DFT results

r2SCAN+rVV10 run on bare Mo(110), dicarbonyl(methylcyclopentadienyl)(nitrosyl)molybdenum adsorbed on a full inhibitor layer of acetic acid (bound by AcOH → C2H3O* + O* + ½ H2; 3.9 per nm²), less one molecule per cell,, 1.54 nm² cell finished: shortest distance from the molecule's N to the surface's Mo = 2.11 Å, shortest distance from the molecule's O to the surface's Mo = 2.06 Å, height of the precursor's Mo above the undisturbed layer's top heavy atom = -0.2 Å, net Bader charge of the adsorbed molecule = -1.05 e